compound & space group & system & functional & theoretical bandgap energy [eV] & experiment \\
\hline
trigonal GaSiCN & #156 & keeping the AlSiCN lattice & hybrid DFT (HSE06) & 4.4 & - \\
monoclinic Ti2MoZr6N3 & #12 & - & DFT-PBEsol & 0.0 & - \\
rhombohedral Al7N3Sb4 & #146 & keeping the Ga7N3Sb4 lattice & evGW0@r2SCAN & 1.4 & - \\
orthorhombic SBr & #41 & - & HSE06+D3 & 3.5 & - \\
stannite Cu2ZnSiTe4 & I-42m & -1.5% uniaxial strain along [110] & GLLB-SC & 0.8 & unstrained Cu2ZnSiTe4 (stannite, I-42m): band gap = 1.47 eV (300 K, direct) \\
trigonal Pt3S2Se4 & #156 & - & LDA (VWN) & 0.0 & - \\
monoclinic MgPb2SnTe4 & #12 & - & AM05 & 0.4 & - \\
ReIr5 & Cmmm & +3% biaxial strain in the (001) plane, other dimensions held & hybrid DFT (HSE06) & 0.0 & - \\